Computed values

Task: estimate the DFT (r2SCAN) result for an O atom (bonded to 2 Ga and 1 Zn at 1.82 to 1.88 Å) in amorphous oxide of Ga and Zn in the atomic ratio 2:1 (defect-free, quenched sample 7) (remark: such values missed their lab check; a learned potential made the glass).
Answer: quadrupole coupling C_Q of ¹⁷O 4.59 MHz and field-gradient asymmetry η 0.45

Q: What does a mean-field microkinetic model on r²SCAN+rVV10//rev-vdW-DF2 (worse than guessing on published processes) give for thermally driven ALD of Pt on Pt(111) with platinum 2,4-pentanedionate, Pt(C5H7O2)2, followed by Si₂H₆ (doses: 10 Pa for 2 s then 100 Pa for 10 s, with 5 s purges, acac: acetylacetonate) (remark: this model missed its lab check; the model has no sink for the precursor's carbon, so any that stays limits growth; saturation is unsure, as dense layers rebuild the surface; no growth of Pt, with solid SiC favoured; that may be false, as this functional puts deposition too far uphill)?
A: The net Pt growth per cycle (100 °C) is 0.00 atoms/nm², the net Pt growth per cycle (200 °C) is 0.00 atoms/nm² and the net Pt growth per cycle (300 °C) is 0.011 atoms/nm².

Q: What does r²SCAN+rVV10 give for SiH2Cl2 adsorbed on fluorinated anatase TiO2(001), with 4.7 terminal F per nm² (coverage 0.78 per nm², intact) (remark: partly dissociated, with a bond stretched by over 18%; the real surface's reconstruction is left out; at best metastable, as a reacted form is lower in r2SCAN+rVV10)?
A: The net Bader charge on the adsorbate is 0.27 e and the vacuum level shift on adsorption is -0.11 eV.

Q: What does RPBE//rev-vdW-DF2 give for the reaction 5 Al(CH3CH(CH2)CH3)3(g) + Ti(N(CH3)2)2Cl2(g) → Al3Ti(s) + 2 AlCl(g) + 15 CH3C(CH2)CH3(g) + 2 CH3NCH2(g) + 17/2 H2(g) (remark: this method missed its lab check, putting depositions too far uphill)?
A: The electronic reaction energy is 11.59 eV, the reaction free energy with each gas at 1 bar (200 °C) is -5.94 eV, the reaction free energy with each gas at 1 bar (300 °C) is -9.05 eV and the reaction free energy with each gas at 1 bar (400 °C) is -12.17 eV.

Task: estimate the HISS result for the C(Ge)–N(Ge) complex in germanium-I (net spin 1 μB at charge 0 and 0 μB at charge -1) (remark: such values missed their lab check).
Answer: relaxation energy (charge 0, from the geometry of charge -1) 0.17 eV, Huang Rhys factor (charge 0, from the geometry of charge -1) 7.4, effective phonon energy (charge 0, along the 0/-1 configuration coordinate) 22 meV, relaxation energy (charge -1, from the geometry of charge 0) 0.17 eV, Huang Rhys factor (charge -1, from the geometry of charge 0) 7.2 and effective phonon energy (charge -1, along the 0/-1 configuration coordinate) 23 meV

Task: estimate the HSE06 ΔSCF on r²SCAN+rVV10 geometries result for a surface Zr atom (bonded to 6 O, and to S of the adsorbate; 1.1 Å below the adsorbate-free surface's top heavy atom) beside intact adsorbed H2S on bare monoclinic ZrO2(-111) (coverage 0.75 per nm²) (remark: its lab check passed, but had no case like this; its calibration, in a metal, may not carry over; at best metastable, as a reacted form is lower; less sure for a transition metal in a compound).
Answer: core-level Zr 3d5/2 binding energy (from the vacuum level of the adsorbate-free surface, calibrated to one measured line) 186.93 eV

Task: estimate the r²SCAN+rVV10 result for a silicon dangling bond back-bonded to three oxygen atoms near the interface of SiO₂ with Si₀.₅Ge₀.₅(001) coherently strained to Si (3.6 Å into the amorphous SiO2 from interface 2, total charge 0, reaction: Si-Cl + H2O → Si-OH + HCl) (remark: one path at one site in one model; not checked against measurements).
Answer: energy of the transition state relative to the neutral passivated site alone and H2O in the gas 0.79 eV and energy of the final state relative to the neutral passivated site alone and H2O in the gas -0.52 eV

Q: What does DD-RSH-CAM give for the Ga(Bi) defect in BiSbTe₃ [P2/m, monoclinic] (an ordered alloy) (remark: a further charge may be stable; a charge may not be stable; this method missed its lab check)?
A: The highest stable charge is 0.00 e.

Task: estimate the rev-vdW-DF2 result for the elementary step *SiCl₃CH₂CHCH₂ → *SiCl₂CH₂CHCH₂ + *Cl on the Ni/Si-terminated (010) facet of NiSi in the cell setting with b < a < c (remark: not checked against measurements).
Answer: reaction energy (each species adsorbed separately) -1.07 eV

Q: What does r²SCAN+rVV10 give for Be/W co-substituted rutile TiO₂ (1 Be and 1 W per 16 f.u., each replacing one Ti) (lowest arrangement found, stress-free, space group P1, the ideal rutile cell's axes a ≤ b) (remark: not checked against measurements; the rutile cell is partly reconstructed; the rutile cell can't hold a distortion that may lower it; undoped rutile TiO2 comes out much too soft; includes local shifts around the defects)?
A: The mean polar displacement of Ti along a is 0.016 Å, the mean polar displacement of Ti along b is 0.019 Å and the mean polar displacement of Ti along c is 0.004 Å.

Q: What does HSE06-D3(BJ)//r²SCAN+rVV10 with a ωB97M-V cluster correction give for the etch step (*Si)2(*SiH)Si• + Br2(g) → (*Si)2(*SiH)SiBr + Br(g) (the dangling bond taking Br from Br2) on H-terminated Si(100)-(2×1) (one H per dimer atom) (1.18 nm² cell) (remark: r2SCAN+rVV10 missed its lab check on barriers; its electronic state is in doubt; no saddle was found; semilocal DFT tends to lower or remove radicals' barriers)?
A: The overall barrier (largest rise from any state to a later one, desorption included) is 0.37 eV.

Task: estimate the harmonic transition-state theory on optB88-vdW//rev-vdW-DF2 result for the reaction Si₂H₆* → 2 SiH₃* on Co/Si-terminated CoSi(100) precovered with 3.4 CO per nm² (1.17 nm² cell) (remark: the same calculation in rev-vdW-DF2 missed its lab check on clean surfaces' barriers; it may split as it lands).
Answer: log10 of the forward rate constant in s⁻¹ (200 °C) 6.2, log10 of the forward rate constant in s⁻¹ (300 °C) 7.3 and log10 of the forward rate constant in s⁻¹ (400 °C) 8.0

Q: What does r²SCAN+rVV10 on rescaled r²SCAN geometries give for migration of the C interstitial in vanadium disilicide [P6₂22, hexagonal] (remark: not checked against measurements; reaching this path from the most stable site may cost more; by separate channels that join only at a higher energy)?
A: The migration barrier for diffusion within the (001) plane (without zero-point energy) is 1.19 eV and the migration barrier for diffusion within the (001) plane (with zero-point energy from r2SCAN) is 1.18 eV.

Q: What does DFT (r2SCAN) give for W on In's site next to interstitial O in bixbyite In2O3 [Ia-3] (charge +3, C1 symmetry, local vibrational mode: the only one found about its light atoms, mainly a stretch of O-O) (remark: its lab check passed, but had no case like this)?
A: The isotope shift of the harmonic wavenumber (¹⁸O in place of ¹⁶O at the defect's O) is -24.5 cm-1 and the isotope shift of the harmonic wavenumber (¹⁸O in place of ¹⁶O at an O 1.46 Å from the defect's O) is -25.3 cm-1.

Task: estimate the RPBE on rescaled r²SCAN geometries result for one Cl atom captured by the Zr monovacancy in zirconium diboride [P6/mmm, hexagonal] (remark: not checked against measurements).
Answer: log10 of the vacancies per host atom needed to trap half of the Cl (100 °C) -97.0, log10 of the vacancies per host atom needed to trap half of the Cl (400 °C) -54.4 and log10 of the vacancies per host atom needed to trap half of the Cl (800 °C) -34.7

Task: estimate the CCSD(T)//ωB97X-D3(BJ) result for gaseous Pt(allyl)2 (name: bis(allyl)platinum) (remark: not checked against measurements).
Answer: vertical ionization energy 7.90 eV and adiabatic ionization energy 7.54 eV

Task: estimate the r²SCAN+rVV10 result for a free-standing (010) nanosheet of β-Ga₂O₃ (C2/m) containing 10 layers of cations (indexed on a 12.2 × 3.0 × 5.8 Å cell, with 2 × (3 O replaced by 2 N) on each face per 69 Å² cell) (remark: not checked against measurements; it may have no barrier to the lower form; only metastable).
Answer: mean cation Bader charge in cation layer 7 (counted from the face with the higher vacuum level) 1.96 e, mean cation Bader charge in cation layer 8 (counted from the face with the higher vacuum level) 1.89 e, mean cation Bader charge in cation layer 9 (counted from the face with the higher vacuum level) 1.81 e and mean cation Bader charge in cation layer 10 (counted from the face with the higher vacuum level) 1.71 e

Q: What does ωB97M-V/SMD//B3LYP-D4 with no outer waters give for complex formation in water (HPO₄²⁻ + [Mn(H₂O)₆]³⁺ ⇌ [Mn(H₂PO₄)(OH)(H₂O)₄]⁺ + H₂O) (ligand, in any protonation state: phosphate) (remark: this method missed its lab check; the method's mean absolute error on like measurements is 9.3 log units)?
A: The log10 of the binding constant at 25 °C is 34.0 and the standard Gibbs energy of reaction at 25 °C is -194.2 kJ/mol.

Task: estimate the ωB97M-V//ωB97X-D3(BJ) result for gaseous NbF5(OMe2) (name: (dimethyl ether)pentafluoroniobium).
Answer: O 2p share of the orbital emptied by vertical ionization 63 %, H 1s share of the orbital emptied by vertical ionization 21 %, C 2p share of the orbital emptied by vertical ionization 10 % and root-mean-square radius of the orbital emptied by vertical ionization 1.5 Å

Q: What does scalar-relativistic CCSD(T) give for a two-atom system of uncharged Ta and Hg in free space (lowest electronic state found, relative to the separate atoms) (remark: not checked against measurements; lacks spin-orbit coupling, which matters here)?
A: The interaction energy (1.2 Å apart) is 130.0 eV, the interaction energy (1.3 Å apart) is 84.98 eV, the interaction energy (1.4 Å apart) is 56.33 eV, the interaction energy (1.5 Å apart) is 37.76 eV, the interaction energy (1.6 Å apart) is 25.51 eV and the interaction energy (1.8 Å apart) is 11.72 eV.

Q: What does HSE06 on r²SCAN geometries give for an O atom (bonded to 1 In and 2 Ga; 3.27 Å from the defect) at interstitial H (charge -1; as a hydroxyl; nearest metals Ga at 2.3 Å, Ga at 2.4 Å, Ga at 2.6 Å, Ga at 3.0 Å and In at 3.3 Å) in amorphous In-Ga oxide (In:Ga = 1:2) (remark: such values missed their lab check; a learned potential made the glass; metals trap two of the electrons, and in HSE06 such forms are almost never as stable as charge +1)?
A: The quadrupole coupling C_Q of ¹⁷O is 4.28 MHz.

Task: estimate the DFT (r2SCAN) result for vacancy-trapped nitrogen in tantalum [Im3̄m, cubic] (N next to 6 Ta) (remark: not checked against measurements).
Answer: binding energy of interstitial N to the vacancy (positive if they attract, without zero-point energy) 0.32 eV and binding energy of interstitial N to the vacancy (positive if they attract, with zero-point energy) 0.32 eV

Task: estimate the G0W0@ωB97X-D3(BJ)//ωB97X-D3(BJ) result for gaseous AlH3(CO) (name: carbonyltrihydridoaluminium).
Answer: binding energy of occupied level 1 (counted from the highest, with levels of like energy grouped) 11.1 eV

Q: What does hybrid DFT (HSE06) give for an ordinary Si-O bond near the interface of Si₄O₅N₂ with Si(001) (1.4 Å into the amorphous Si4O5N2 from interface 1, total charge 0, reaction: among the atoms of Si-O + H2, a step that breaks H-H and forms Si-H and O-H) (remark: one path at one site in one model; not checked against measurements)?
A: The energy of the initial state relative to the neutral site alone and H2 in the gas is 0.01 eV.